α-cristobalite SiO2(101) surface with 4.9 single silanol groups/nm², reaction O-W(NtBu)2(NMe2)* + H → O-W(NtBu)2(NMeCH2)* + H2 (hydrogen abstraction by a radical; following O-H* + W(NtBu)2(NMe2)2 → O-W(NtBu)2(NMe2)* + HNMe2; the grafted W is bonded to one O of the surface), 1.63 nm² cell by transition-state theory on HSE06-D3(BJ)//r²SCAN+rVV10 (remark: not checked against measurements) → log10 of the reaction rate per free site (s⁻¹) from the gas phase at 1 Torr and 100 °C 5.0, log10 of the reaction rate per free site (s⁻¹) from the gas phase at 1 Torr and 200 °C 5.1, log10 of the reaction rate per free site (s⁻¹) from the gas phase at 1 Torr and 300 °C 5.2, log10 of the reaction rate per free site (s⁻¹) from the gas phase at 1 Torr and 400 °C 5.3
Ge(110), with one F on each top Ge atom, etch step (*Ge)GeF3 + Br(g) → *Ge• + GeBrF3(g) (Br• breaking the last Ge-Ge back bond; once the site has reacted with 2 F2), 1.36 nm² cell by transition-state theory on RPBE//r²SCAN+rVV10 (remark: r2SCAN+rVV10 missed its lab check on barriers; semilocal DFT tends to lower or remove radicals' barriers; without the halogen atom's spin-orbit coupling) → log10 of the reaction rate per free site (s⁻¹) from the gas at 1 Torr and 25 °C -3.6, log10 of the reaction rate per free site (s⁻¹) from the gas at 1 Torr and 250 °C -0.3, log10 of the reaction rate per free site (s⁻¹) from the gas at 1 Torr and 600 °C 1.5
fully OH-capped Si(111) (1:1 ratio of OH to top-layer Si), etch step (*Si)3Si(OH) + H2O(g) → (*Si)2Si(OH)2 + *SiH (H2O breaking the Si-Si back bond), 1.15 nm² cell by transition-state theory on HSE06-D3(BJ)//r²SCAN+rVV10 (remark: r2SCAN+rVV10 missed its lab check on barriers) → log10 of the reaction rate per free site in s⁻¹ from the gas phase at 1 Torr and 250 °C -10.1, log10 of the reaction rate per free site in s⁻¹ from the gas phase at 1 Torr and 600 °C -5.5, log10(k/s⁻¹) for barrier crossing from the adsorbed state at 25 °C -19.3, log10(k/s⁻¹) for barrier crossing from the adsorbed state at 250 °C -5.6, log10(k/s⁻¹) for barrier crossing from the adsorbed state at 600 °C 1.7